Calculated properties

## K2SrSnBr6 [R3]
rSCAN results
remark: doubtful: it includes the strain energy of another functional's geometry
formation enthalpy: -1.84 eV/atom

## VH4O2I2 [C2/m, monoclinic]
r²SCAN results
formation enthalpy: -1.05 eV/atom

## Nb6AlGaC2 [Amm2, orthorhombic]
r²SCAN results
formation enthalpy: -0.58 eV/atom

## Ta2CoIrGe2 [Cmm2, orthorhombic]
MACE-MPA-0 (machine-learned potential) results
formation enthalpy: -0.22 eV/atom

## HfTi5Zr2O2 [I4/mmm, tetragonal]
AM05 results
remark: doubtful: it includes the strain energy of another functional's geometry
formation enthalpy: -1.10 eV/atom

## NaAu3Co4O8 [Imm2, orthorhombic]
r2SCAN+rVV10 results
remark: doubtful: it includes the strain energy of another functional's geometry
formation enthalpy: -1.08 eV/atom

## W5Ag2 [C2/m, monoclinic]
r²SCAN results
formation enthalpy: 0.36 eV/atom

## Pb2SnTeSe2 [Cm, monoclinic]
r²SCAN results
formation enthalpy: -0.52 eV/atom